Computed values

(101) surface of α-cristobalite SiO2 with 4.9 Q³ silanols per nm², reaction O-H* + SiI4 → O-SiI3* + HI (first ligand exchange), 1.63 nm² cell / r²SCAN+rVV10 / d(Si–O) of the new bond in the product: 1.61 Å
amorphous In-Ga-Zn-O (In:Ga:Zn = 3:1:1), O atom (bonded to 2 In and 2 Zn at 1.89 to 2.21 Å), defect-free, quenched sample 6 / DFT-r2SCAN (remark: such values missed their lab check; a learned potential made the glass) / C_Q (e²qQ/h) of ¹⁷O: 1.60 MHz / quadrupolar asymmetry parameter η_Q: 0.77
cubic diamond (C), substitutional O dopant next to a substitutional Be dopant, charge -1, Cs symmetry, atom: the defect's Be, with 1 O and 3 C as neighbours / DFT-r2SCAN / Einstein frequency along the stiffest axis (all other atoms fixed): 1002 cm^-1 / middle principal Einstein frequency of the atom with the rest of the lattice held fixed: 983 cm^-1 / single-atom vibrational frequency in the softest direction with all other atoms frozen: 812 cm^-1
cubic perovskite SrTiO3, Co at the Sr position / DD-RSH-CAM (remark: a charge may not be stable; this method missed its lab check) / highest stable charge q: 3 e
CuAl2 [I4/mcm, No. 140], freestanding 3.11 nm thick membrane with (110) surface orientation, made, 29 atomic layers, both faces Al-terminated and cut 1.35 Å above the next Al layer, with 4.9 N atoms/nm² adsorbed in an ordered layer on the top face, 300 K, current along [001], by projection on atomic spheres / DFT-r2SCAN / fraction of the ballistic conductance carried by layer 6 from the top (Al): 1.4 % / fraction of the ballistic conductance carried by layer 7 from the top (Cu): 7.3 % / fraction of the ballistic conductance carried by layer 8 from the top (Al): 1.6 % / fraction of the ballistic conductance carried by layer 9 from the top (Al): 3.3 % / fraction of the ballistic conductance carried by layer 10 from the top (Al): 1.5 % / fraction of the ballistic conductance carried by layer 11 from the top (Cu): 7.9 %
gas-phase reaction AlMeCl2 → AlMeCl + Cl / a collision-limit estimate on CCSD(T)//PBE0-D3(BJ) (remark: not checked against measurements) / log10 of an upper bound on the high-pressure rate constant in s⁻¹ at 200 °C: -37.9 / log10 of an upper bound on the high-pressure rate constant in s⁻¹ at 300 °C: -28.4 / log10 of an upper bound on the high-pressure rate constant in s⁻¹ at 400 °C: -21.7
hydroxyl-terminated hexagonal La2O3(0001) with a surface OH density of 10.0 nm⁻², surface O atom (bonded to 2 La, and to Hf of the adsorbate; 0.2 Å below the adsorbate-free surface's top heavy atom) beside the adsorbed product of the step O-Hf(NMe2)3* + H2O → O-Hf(NMe2)2(OH)* + HNMe2 (earlier: Hf(NMe2)4 binds at O-H and loses NMe2 as HNMe2), coverage 0.83 per nm² / r²SCAN+rVV10 (remark: one of several forms of this termination; the surface is metastable, as it has a lower form; the product may have lower forms) / minimum bond distance r_min(O–La): 2.39 Å / maximum O–La bond length: 2.41 Å / substrate–adsorbate bond distance d(O–Hf): 1.99 Å
ligand redistribution Ta(CH3)2I3(g) + Al(CH3)3(g) → Ta(CH3)3I2(g) + Al(CH3)2I(g) / collision-limit rate theory on PW6B95-D3(BJ)//ωB97X-D3(BJ) (remark: not checked against measurements; no saddle was found, and the real rate may be far lower; one step's saddle wasn't found in DFT) / log10 of an upper bound on the high-pressure-limit rate coefficient in cm³ molecule⁻¹ s⁻¹ at 100 °C: -9.6 / log10 of an upper bound on the high-pressure-limit rate coefficient in cm³ molecule⁻¹ s⁻¹ at 200 °C: -9.5 / log10 of an upper bound on the high-pressure-limit rate coefficient in cm³ molecule⁻¹ s⁻¹ at 300 °C: -9.5 / log10 of an upper bound on the high-pressure-limit rate coefficient in cm³ molecule⁻¹ s⁻¹ at 400 °C: -9.5